According to r2SCAN+rVV10, GeSe [R-3m] has a phonon band centre of 138 cm^-1, a Debye temp. (from avg. phonon frequency) of 265 K, a largest gap in the vibrational density of states (VDOS) of 13 cm^-1, a ZPE of 25.7 meV per atom and a specific heat c_v at 298 K of 0.315 J/(g K).